| Compound | Space group | System | Theory | Remark | Result |
|---|---|---|---|---|---|
| monoclinic Mg2V3O8 | C2/m | - | HSE06 | - | electronic permittivity 4.56; refractive index 2.14; birefringence 0.441; reflectance below the gap 0.131; electronic polarisability 17.7 Å³ per formula unit |
| rhombohedral Ta2W2O11 | R-3m | holes | r²SCAN with spin–orbit coupling | - | Seebeck coefficient at 900 K (doping 1e+18 per cm³) 863 μV/K; Seebeck coefficient at 900 K (doping 1e+19 per cm³) 665 μV/K; Seebeck coefficient at 900 K (doping 1e+20 per cm³) 466 μV/K; Seebeck coefficient at 900 K (doping 1e+21 per cm³) 267 μV/K |
| tetragonal MnInAlS4 | I-4 | - | r²SCAN and HSE06 | signs depend on the cell's orientation | piezoelectric stress coefficient (e14) 0.16 C/m²; piezoelectric stress coefficient (e15) 0.01 C/m²; piezoelectric stress coefficient (e31) -0.03 C/m²; piezoelectric stress coefficient (e36) 0.28 C/m² |
| tetragonal Ag2ZnGeTe4 | I-4 | at a temperature of 300 K | r²SCAN+rVV10 | - | lattice thermal conductivity (a) 1.2 W/(m K); lattice thermal conductivity (b) 1.2 W/(m K); lattice thermal conductivity (c) 1.2 W/(m K) |
| rhombohedral CdGaSbS | R3m | - | r²SCAN+rVV10 | - | highest phonon frequency 344 cm-1; highest longitudinal phonon frequency at gamma 344 cm-1; mean phonon frequency 160 cm-1; Debye temperature of the mean phonon frequency 307 K; widest phonon gap 39 cm-1; zero point energy 29.8 meV/atom |
| CoN2F2 | P-3m1 | - | r²SCAN+rVV10 | - | vibrational free energy (50 K) 66 meV/atom; vibrational free energy (100 K) 63 meV/atom; vibrational free energy (200 K) 47 meV/atom; vibrational free energy (298 K) 22 meV/atom; vibrational free energy (600 K) -94 meV/atom; vibrational free energy (1000 K) -302 meV/atom |
| orthorhombic Ca5Sb2Te2 | Cmce | - | r²SCAN+rVV10 | - | mean phonon frequency (Ca) 156 cm-1; mean phonon frequency (Sb) 108 cm-1; mean phonon frequency (Te) 81 cm-1 |
| monoclinic SnSiS3 | P21/c | at a temperature of 300 K | r²SCAN+rVV10 | - | frequency below which heat is carried (50%) 29 cm-1; frequency below which heat is carried (90%) 389 cm-1 |
| rhombohedral Ag3BiS3 | R3c | - | r²SCAN | - | highest polar longitudinal frequency 307 cm-1 |
| triclinic Zn2(HPO3)2·5H2O | P-1 | holes | r²SCAN with spin–orbit coupling | The holes are so heavy that they may hop rather than move in bands, which the calculation assumes | Seebeck coefficient at 300 K (doping 1e+18 per cm³) 724 μV/K; Seebeck coefficient at 300 K (doping 1e+19 per cm³) 525 μV/K; Seebeck coefficient at 300 K (doping 1e+20 per cm³) 328 μV/K; Seebeck coefficient at 300 K (doping 1e+21 per cm³) 137 μV/K |
| tetragonal Sr2CuRhO6 | I4/m | at a temperature of 300 K | r²SCAN | - | frequency below which heat is carried (50%) 71 cm-1; frequency below which heat is carried (90%) 332 cm-1 |
| La3SbO3 | C2/m | at 300 K | r²SCAN | - | lattice thermal conductivity (a) 2.1 W/(m K); lattice thermal conductivity (b) 3.8 W/(m K); lattice thermal conductivity (c) 1.8 W/(m K) |